Computed values

r²SCAN gives Ti at an interstitial site (Tiᵢ) in β-moly disilicide in P6₂22, hexagonal a distance from the Ti atom to its nearest neighbour, Si (charge +2) of 2.22 Å.